Calculated properties

Ag2 As2 Si1 [I-42d], (110) surface, 9.6 Å film | PBEsol | surface energy γ 0.5 J m⁻²
Mo3 S6 Se2 Sn1 [P3m1], Al_Sn center, 1 in 4 | r2SCAN+rVV10 | lattice parameter a 3.291 Å | lattice parameter c 24.93 Å | doped-site bond distance d_avg, averaged over the 6 nearest neighbours 2.416 Å | ΔV_atom/V_atom -1.361 %
WPd12 [Im-3] | r²SCAN | N(E) within ~0.4 eV of EF 1.073 states/eV per atom
Hf2 Ir1 [I4/mmm], (001) surface, 10.4 Å film | PBEsol | electron work function 4.3 eV
C2 Ta2 Ti1 [C2/c], (110) surface, 4.4 Å film | HSE06 (remark: doubtful: it includes the strain energy of another functional's geometry) | surface energy γ 3.4 J m⁻²
Y2PdGa2 [C2/m] | r²SCAN | mean atomic volume 21 Å3/atom
As4 In5 P1 [I4/mmm], (100) surface, 7.9 Å film | MS0 (remark: doubtful) | N(E) within ~0.2 eV of EF 0.453 states/eV per atom
ZnSnO3 [Pnma] | r²SCAN | ΔHf -1.7 eV atom⁻¹
H1 Na2 P1 Zn1 [P21/m], (010) surface, 9.9 Å film | HSE12 | ionization energy 4.6 eV
NbMo6 [R-3] | MACE-MPA-0 (machine-learned potential) | bulk modulus B 304 GPa
Ge2 O6 Sn1 Zn1 [C2/c], (001) surface, 10.6 Å film | rev-vdW-DF2 | ionization energy 6.1 eV
As2 Cs1 Na1 Pt1 [Cmcm] | HSE06 | computed band gap 1.5 eV